Task: estimate the DFT-r2SCAN result for an O atom (bonded to 2 Ga and 1 Zn; 3.97 Å from the defect) at interstitial H (charge +1; as a hydroxyl; nearest metals Zn at 2.3 Å, Zn at 2.4 Å, Ga at 2.8 Å, Zn at 3.1 Å and Ga at 3.2 Å) in amorphous In-Ga-Zn oxide (In:Ga:Zn = 1:1:2) (remark: such values missed their lab check; a learned potential made the glass).
Answer: quadrupole coupling C_Q of ¹⁷O 5.25 MHz and field-gradient asymmetry η 0.82

Q: What does DFT-r2SCAN give for an O atom (bonded to 1 In and 2 Ga; 3.38 Å from the defect) at interstitial H (charge -1; as H on metal; nearest metals In at 1.8 Å, In at 1.9 Å, Ga at 2.6 Å, Ga at 3.0 Å and Ga at 3.1 Å) in amorphous In-Ga oxide (In:Ga = 1:2) (remark: such values missed their lab check; a learned potential made the glass; usually not the lowest form at this charge; includes a lasting rearrangement of the glass)?
A: The quadrupole coupling C_Q of ¹⁷O is 5.05 MHz and the field-gradient asymmetry η is 0.17.

Task: estimate the LAK on r2SCAN geometries result for an O atom (bonded to 1 In and 2 Ga; 3.01 Å from the defect) at interstitial H (charge -1; as a hydroxyl; nearest metals Ga at 2.4 Å, In at 2.7 Å, In at 2.8 Å, Ga at 2.8 Å and In at 3.0 Å) in amorphous In-Ga oxide (In:Ga = 2:1) (remark: such values missed their lab check; a learned potential made the glass; it may ionize in a larger cell; metals trap two of the electrons, and in HSE06 such forms are almost never as stable as charge +1).
Answer: quadrupole coupling C_Q of ¹⁷O 4.75 MHz

Q: What does DFT-r2SCAN give for an O atom (bonded to 1 Ga and 2 Zn; 1.77 Å from the defect) at interstitial H (charge +1; as a hydroxyl; nearest metals Zn at 2.3 Å, Zn at 2.3 Å, Ga at 2.4 Å, Zn at 2.5 Å and Ga at 3.0 Å) in amorphous Ga-Zn-O with Ga:Zn = 1:1 (remark: such values missed their lab check; a learned potential made the glass)?
A: The quadrupole coupling C_Q of ¹⁷O is 5.24 MHz and the field-gradient asymmetry η is 0.12.

Q: What does DFT-r2SCAN give for an O atom (bonded to 3 In and 2 Zn; 3.19 Å from the defect) at an O vacancy (charge +2; the missing O was bonded to 2 In and 1 Zn; nearest metals In at 2.1 Å, Zn at 2.2 Å, In at 2.3 Å, Zn at 2.6 Å and Zn at 3.2 Å) in amorphous In-Zn-O with In:Zn = 1:2 (remark: such values missed their lab check; a learned potential made the glass)?
A: The quadrupole coupling C_Q of ¹⁷O is -3.31 MHz and the field-gradient asymmetry η is 0.21.

Q: What does LAK on r2SCAN geometries give for an O atom (bonded to 2 In and 1 Ga; 2.93 Å from the defect) at an O vacancy holding one H (charge -1; as H on metal; the missing O was bonded to 1 In, 1 Ga and 1 Zn; nearest metals In at 1.7 Å, Ga at 1.8 Å, Ga at 2.7 Å, Ga at 3.1 Å and In at 3.7 Å) in a-InGaZnO (In:Ga:Zn = 3:2:1) (remark: such values missed their lab check; a learned potential made the glass; metals trap two of the electrons, and in HSE06 such forms are almost never as stable as charge +1; includes a lasting rearrangement of the glass)?
A: The quadrupole coupling C_Q of ¹⁷O is 3.88 MHz.

Q: What does DFT-r2SCAN give for an O atom (bonded to 1 In, 1 Ga and 1 Zn; 2.65 Å from the defect) at an O vacancy holding two H (charge 0; as two H on metals; the missing O was bonded to 1 In, 1 Ga and 1 Zn; nearest metals Zn at 2.1 Å, Ga at 2.2 Å, In at 2.6 Å, Ga at 2.8 Å and Zn at 3.1 Å) in a-InGaZnO (In:Ga:Zn = 1:4:1) (remark: such values missed their lab check; a learned potential made the glass)?
A: The quadrupole coupling C_Q of ¹⁷O is 4.62 MHz and the field-gradient asymmetry η is 0.46.

Task: estimate the r2SCAN with semicore states result for an O atom (bonded to 1 Ga and 2 Zn at 1.86 to 1.93 Å) in amorphous Ga-Zn-O with Ga:Zn = 2:1 (non-defective cell, melt-quench realization 3) (remark: such values missed their lab check; a learned potential made the glass).
Answer: quadrupole coupling C_Q of ¹⁷O 4.14 MHz

Task: estimate the HSE06 on r2SCAN geometries result for an O atom (bonded to 1 Ga and 2 Zn; 2.66 Å from the defect) at an O vacancy holding one H (charge +1; as H on metal; the missing O was bonded to 2 Ga and 2 Zn; nearest metals Zn at 1.7 Å, Ga at 1.9 Å, Ga at 2.3 Å, Zn at 2.4 Å and Ga at 3.4 Å) in a-InGaZnO (In:Ga:Zn = 1:3:2) (remark: such values missed their lab check; a learned potential made the glass).
Answer: quadrupole coupling C_Q of ¹⁷O -3.56 MHz

Q: What does LAK on r2SCAN geometries give for an O atom (of a hydroxyl; neighbours In at 2.21 Å (which has 6 O), In at 2.30 Å (5 O), In at 2.37 Å (6 O); H at 0.970 Å; 0.97 Å from the defect) at interstitial H (charge +1; as a hydroxyl; nearest metals In at 2.6 Å, In at 2.6 Å, In at 2.9 Å, In at 3.4 Å and In at 3.5 Å) in amorphous In-Zn-O with In:Zn = 2:1 (remark: such values missed their lab check; a learned potential made the glass)?
A: The quadrupole coupling C_Q of ¹⁷O is -6.38 MHz and the field-gradient asymmetry η is 0.68.

Task: estimate the DFT-r2SCAN result for an O atom (bonded to 3 In; 2.81 Å from the defect) at an O vacancy holding one H (charge +1; as H on metal; the missing O was bonded to 4 In; nearest metals In at 2.1 Å, In at 2.1 Å, In at 2.4 Å, In at 2.5 Å and In at 3.5 Å) in amorphous In2O3 (remark: such values missed their lab check; a learned potential made the glass).
Answer: quadrupole coupling C_Q of ¹⁷O 5.18 MHz and field-gradient asymmetry η 0.89

Q: What does HSE06 on r2SCAN geometries give for an O atom (bonded to 1 In and 2 Ga; 3.17 Å from the defect) at interstitial H (charge +1; as a hydroxyl; nearest metals Ga at 2.4 Å, Ga at 2.5 Å, Ga at 2.6 Å, In at 2.8 Å and Ga at 2.8 Å) in amorphous In-Ga oxide (In:Ga = 1:5) (remark: such values missed their lab check; a learned potential made the glass)?
A: The quadrupole coupling C_Q of ¹⁷O is 5.52 MHz.